DFT results

- tetragonal HfO2 in P42/nmc with non-compensating O vacancies at 3.12% of the O sites, unstrained Hf32O62 supercell: r2SCAN+rVV10 (remark: not checked against measurements) shortest lattice parameter of the pseudocubic cell 5.039 Å, b_pc (a_pc ≤ b_pc ≤ c_pc) 5.039 Å, longest pseudocubic axis 5.169 Å
- tetragonal (P42/nmc) ZrO2 with Sc on 6.25% of the cation sites, compensating vacancies on 1.56% of the O sites and uncompensated vacancies on 3.12% of the O sites, stress-free, one quasi-random Zr30Sc2O61 cell: r2SCAN+rVV10 (remark: not checked against measurements) shortest lattice parameter of the pseudocubic cell 5.073 Å, b_pc (a_pc ≤ b_pc ≤ c_pc) 5.075 Å, longest pseudocubic axis 5.168 Å
- Y-doped antipolar orthorhombic Pbca Hf0.5Zr0.5O2 with 6.25% Y on the cation sites and 1.56% charge-compensating O vacancies on the O sites, in-plane lattice fixed to the polar phase's (111) plane at +1% biaxial strain, most stable orientation of this phase, one Hf15Zr15Y2O63 special quasirandom structure: PBEsol (remark: not checked against measurements) shortest lattice parameter of the pseudocubic cell 5.050 Å, b_pc (a_pc ≤ b_pc ≤ c_pc) 5.107 Å, longest pseudocubic axis 5.262 Å
- P42/nmc tetragonal ZrO2, Ni on 6.25% of cation sites, compensating O vacancies on 3.12% of O sites, 0 GPa, Zr30Ni2O62 quasirandom supercell, single configuration: HSE06 (remark: not checked against measurements; the tetragonal cell is distorted, and is tetragonal only on average) shortest lattice parameter of the pseudocubic cell 5.076 Å, b_pc (a_pc ≤ b_pc ≤ c_pc) 5.084 Å, longest pseudocubic axis 5.169 Å
- monoclinic P21/c HfO2, pinned to the (101) surface mesh of the polar phase at +2% biaxial strain, own lowest-energy film orientation: r2SCAN+rVV10 (remark: not checked against measurements) shortest lattice parameter of the pseudocubic cell 4.990 Å, b_pc (a_pc ≤ b_pc ≤ c_pc) 5.089 Å, longest pseudocubic axis 5.119 Å
- P42/nmc tetragonal Hf0.5Zr0.5O2, La on 6.25% of cation sites, compensating O vacancies on 1.56% of O sites, in-plane lattice fixed to the polar phase's (111) plane at +1% biaxial strain, most stable orientation of this phase, one Hf15Zr15La2O63 special quasirandom structure: r2SCAN+rVV10 (remark: not checked against measurements; the tetragonal cell is distorted, and is tetragonal only on average) shortest lattice parameter of the pseudocubic cell 5.115 Å, b_pc (a_pc ≤ b_pc ≤ c_pc) 5.137 Å, longest pseudocubic axis 5.236 Å
- Sr-doped antipolar orthorhombic Pbca ZrO2 with 3.12% Sr on the cation sites and 1.56% charge-compensating O vacancies on the O sites, in-plane lattice fixed to the polar phase's (111) plane at +1% biaxial strain, most stable orientation of this phase, one Zr31SrO63 special quasirandom structure: r2SCAN (remark: not checked against measurements) shortest lattice parameter of the pseudocubic cell 5.090 Å, b_pc (a_pc ≤ b_pc ≤ c_pc) 5.142 Å, longest pseudocubic axis 5.311 Å
- nitrogen-doped ZrO2, monoclinic P21/c polymorph, 6.25% anion-site substitution, 3.12% of O sites vacant as compensation, unstrained Zr32O58N4 supercell: r2SCAN+rVV10 (remark: not checked against measurements) shortest lattice parameter of the pseudocubic cell 5.160 Å, b_pc (a_pc ≤ b_pc ≤ c_pc) 5.212 Å, longest pseudocubic axis 5.323 Å